InCl3 adsorbate on a fluorinated α-Al2O3(0001) slab, 15.3 bridging F atoms/nm², coverage 0.73 per nm², intact by r2SCAN+rVV10 -> shortest nonbonded distance from adsorbate In to surface F 3.11 Å, largest change in In-Cl bond length on adsorption 0.008 Å